1. LaPtIn4Ga2 in P4/mmm, -1.5% isotropic strain within the (001) plane: PET-OMat-S (machine-learned potential) energy relative to the unstrained cell 2.314 meV/atom, mean in-plane stress, positive in tension -1.036 GPa
2. PuGa3 in Pm-3m: r²SCAN volume 19 Å³ per atom
3. rock-salt CdS in Fm-3m, +3.6% biaxial strain in the (111) plane: revM11 calculated smallest direct gap 7.034 eV [lab value: unstrained CdS (P63mc): band gap 2.42 eV (bulk)]
4. BaAuSn in P-6m2: LDA volume 28 Å³ per atom
5. MgSn4Se5 in I4/m: GGA-PBEsol shear modulus (Hill average) 27.48 GPa, Young's modulus (Hill average) 70.36 GPa, elastic constant C11 120.0 GPa, elastic constant C12 30.23 GPa, elastic constant C13 13.66 GPa, elastic constant C33 125.7 GPa
6. W8Pt in I4/mmm: r²SCAN lattice constant a 9.444 Å, lattice constant c 3.226 Å, density 19.23 g/cm³, mean distance to the nearest neighbour 2.717 Å, shortest distance from W to its first shell of neighbours 2.677 Å, longest distance from W to its first shell of neighbours 3.226 Å
7. Rb3OsO4 in I4/mmm: GGA-PBEsol energy of formation -1.4 eV per atom
8. W3Nb in Cmcm: PET-OMat-S (machine-learned potential) lowest optical phonon at the zone centre (negative if imaginary) 139.3 cm⁻¹
9. ZnInGeAs3 in Cm, +1.5% isotropic strain within the (001) plane: MACE-MPA-0 (machine-learned potential) volume 26 Å³ per atom
10. Sr2ZrSnO6 in P4/mmm: r²SCAN energy of formation -3.0 eV per atom
11. FrCu3S2 in P-3m1: r²SCAN energy of formation -0.6 eV per atom
12. Al6NP4As in P3m1: HSE06 calculated band gap 1.0 eV